Q: What does r²SCAN give for MnSe (P63mc)?
A: The gravimetric heat capacity at constant volume (298 K) is 0.354 J/g·K.

Task: estimate the r²SCAN result for Ba1 Cu2 O3 (#65).
Answer: gravimetric heat capacity at constant volume (298 K) 0.404 J/g·K